Computed values

Calculations on TiHf2S5Se [Cm] ([100] axis strained uniaxially by +4.5%) with HSE06+D3(BJ) yield a calculated VBM–CBM gap of 1.1 eV.
With HSE06 hybrid DFT, we obtain for ordered Ba0.2Ca0.8Te [C2/m] ((001) plane strained biaxially by -3%) a calculated VBM–CBM gap of 1.9 eV.